DFT results

r²SCAN with the gap of HSE06, with independent particles predicts that orthorhombic Y5Si3N9 (space group Cmce, #64) has a n_max at 633 nm of 2.55.
Meep, on r²SCAN+U gives rhombohedral ZnCr3(SO4)6 (space group R3, #146) a 365 nm extinction ratio as a wire-grid polarizer of 1.6 dB and a wire-grid polarizer transmittance at 365 nm of 90 %.
r2SCAN meta-GGA predicts that trigonal dichromium carbide (space group P-31m, #162) has a G of 123 GPa and an E-modulus of 294 GPa.
r2SCAN meta-GGA predicts that the (2 0 -1) facet of monoclinic Ba3Sn2N2 (space group P2_1/m, #11) has a work function Φ of 2.6 eV.
r2SCAN meta-GGA gives the (2 0 1) facet of low-temperature Ni3Sn2 (no spin) a specific surface energy of 1.5 J m⁻².
r²SCAN+rVV10, for one domain at 0 K predicts that B4 magnesium selenide has an unsigned longitudinal piezoelectric modulus d in the c direction of 11.1 pC/N.
r²SCAN+rVV10 predicts that the (101) surface of TaVC (space group P2/m) has a specific surface energy of 3.3 J m⁻².
r2SCAN meta-GGA predicts that tetragonal PbY5Te4 (space group I4/m, #87) has a net magnetization of 0.0 μB per atom.
r2SCAN meta-GGA gives monoclinic NaRuO2 (space group C2/m, #12) an enthalpy of formation of -1.3 eV atom⁻¹.
r²SCAN+rVV10 predicts that gamma-copper monobromide has an enthalpy of formation of -0.3 eV atom⁻¹. In experiments on it, the formation enthalpy is -25 kcal/mol (298 K).
r2SCAN meta-GGA predicts that Ag2HgSnTeSe3 (space group Cm) has a net magnetization of 0.0 μB per atom.
PBEsol, with the gap widened to HSE06's predicts that tetragonal BaCdPF (space group P4/nmm, #129) has an electronic part of the relative permittivity after widening the bandgap to that of HSE06 of 6.4 and a static relative permittivity εr with the bandgap opened to match HSE06 of 20.1.
r2SCAN meta-GGA gives Nb2CuAl3 (space group P4332) a net magnetization of 0.0 μB per atom.
r2SCAN meta-GGA predicts that orthorhombic ordered Sr0.5Ca0.5F2 (space group Cmc2_1, #36) has an optical dielectric constant of 2.14.
r2SCAN meta-GGA gives Sr2SiO4 (space group Imma) a K0 of 114 GPa.
r²SCAN+rVV10 predicts that wurtzite InAs (space group P63mc) has a K0 of 60 GPa. In experiments on InAs (4-coordinated, F-43m), the bulk modulus is 59.2 GPa.